Calculated properties

isolated Ni adatom on Ru(101̄0) by r2SCAN+rVV10 (remark: this method missed its lab check on metal adatoms; the slab's magnetism may be an artefact) → E_ads (vs. isolated atom, negative = bound) -4.503 eV
amorphous In-Zn oxide (In:Zn = 1:5), O atom (bonded to 2 In and 2 Zn; to 2 In and 1 Zn without the defect; 3.79 Å from the defect) at an O vacancy with one H 4.0 Å away (charge -1; as H on metal; the missing O was bonded to 4 Zn; the metals nearest to the vacant site are In at 1.9 Å, Zn at 2.0 Å, Zn at 2.0 Å, Zn at 2.0 Å and In at 3.2 Å) by LAK on r2SCAN geometries (remark: such values missed their lab check; a learned potential made the glass; it may ionize in a larger cell; metals trap two of the electrons, and in HSE06 such forms are almost never as stable as charge +1; the sign means little, as η is near 1) → ¹⁷O quadrupole coupling constant (C_Q) 2.35 MHz